Computed values

Y₂MgPt₄Ga₃ (P4̄m2, No. 115) by r2SCAN -> optical dielectric constant (real part, 633 nm) -6.3, ε2 at 633 nm 11
Cd₃BeSe₄ (P4̄3m, No. 215) by r²SCAN+rVV10 -> elastic tensor component C11 76.6 GPa, elastic tensor component C12 51.0 GPa, elastic tensor component C44 27.5 GPa
Th2Co (C2/m) by r2SCAN -> DOS at the Fermi level 0.89 per eV per atom
BaSrBi₂O₆ (P2₁, No. 4) by r2SCAN -> elastic tensor component C11 179 GPa, elastic tensor component C12 92.5 GPa, elastic tensor component C13 80.3 GPa, elastic tensor component C22 182 GPa, elastic tensor component C23 74.8 GPa, elastic tensor component C33 167 GPa
Sc₆Pd₅Ag (Immm, No. 71) by r2SCAN -> average volume of scandium atoms by Bader partitioning 11.1 Å3, average volume of palladium atoms by Bader partitioning 25.5 Å3, average volume of silver atoms by Bader partitioning 24.4 Å3
CaIn2GaSn (Cmcm) by r2SCAN -> average volume of calcium atoms by Bader partitioning 14.5 Å3, average volume of indium atoms by Bader partitioning 27.0 Å3, average volume of gallium atoms by Bader partitioning 24.3 Å3, average volume of tin atoms by Bader partitioning 31.1 Å3
TiPt₂Au (Pmmn, No. 59) by r2SCAN -> CIE L* 79, a* value 3, yellowness (b*) 0.00, C* (CIELAB color) 3
AuAmBr6 (C2/m) by r²SCAN+rVV10 shifted to the HSE06 gap -> static refractive index n(0) 2.49, high-frequency relative permittivity 6.19, index of refraction at 589 nm 2.57, birefringence in the long-wavelength limit 0.556, birefringence (λ = 589 nm) 1.144, photon energy hν at the 1 per micron onset of direct absorption 1.26 eV
C₇H₅N₃O₂ (P1̄, No. 2) by r²SCAN+rVV10 -> bulk elastic modulus 15 GPa
SrFe₃Ge₂ (P6₃/mmc, No. 194) by r2SCAN -> Fe–Ge nearest-neighbor distance 2.41 Å, shortest Fe–Fe distance 2.54 Å, Sr–Ge nearest-neighbor distance 3.23 Å
Ca₃AuSn₃Ge₂ (P6̄2m, No. 189) by r2SCAN -> CIE L* 79, a* value 1, yellowness (b*) -1, C* (CIELAB color) 1
KCaBO₃ (C2/m, No. 12) by r2SCAN -> ΔE(VB1–VB2) 0.05 eV
Ca₃SiH₂ (Cmcm, No. 63) by r²SCAN shifted to the HSE06 gap -> static refractive index n(0) 3.22, high-frequency relative permittivity 10.3, index of refraction at 589 nm 4.64, birefringence in the long-wavelength limit 0.198, birefringence (λ = 589 nm) 1.193, photon energy hν at the 1 per micron onset of direct absorption 1.28 eV
La₃Ni₂Ge₃ (Cmcm, No. 63) by r2SCAN -> unscreened free-carrier plasma energy ħω_p 1.90 eV, lowest principal unscreened plasma frequency 1.23 eV, lowest-energy plasmon 13.68 eV, solar absorptivity of the opaque material 51 %, visible light transmission (VLT) through a 10 nm film 29 %, spectral width of the hyperbolic regime 0.00 eV
NaLiPo (P4/nmm, No. 129) by r²SCAN+rVV10 -> conduction-band effective mass 0.16 m_e
LiTlCe₂S₄ (Cmcm, No. 63) by r²SCAN+rVV10 shifted to the HSE06 gap -> static refractive index n(0) 2.21, high-frequency relative permittivity 4.87, index of refraction at 589 nm 2.28, birefringence in the long-wavelength limit 0.036, birefringence (λ = 589 nm) 0.041, photon energy hν at the 1 per micron onset of direct absorption 2.73 eV